DFT results

Task: estimate the GGA-PBEsol result for rutile GeO₂ (remark: doubtful: two programs disagree under PBEsol).
Answer: C12 172.2 GPa, Poisson's ratio νH in the Hill approximation 0.258 and polycrystalline P-wave velocity 8.153 km/s
When it is measured, the C12 is 188.2 GPa (rutile structure, 298 K), the Poisson's ratio is 0.26 (tetragonal, isotropic average) and the longitudinal speed of sound is 8.56 km/s (rutile, 293 K, Hill average of single-crystal elastic constants, ultrasonic pulse).

Task: estimate the r²SCAN result for TaNbB4 (P6/mmm) (1 + 1 superlattice) (remark: doubtful).
Answer: C12 140.3 GPa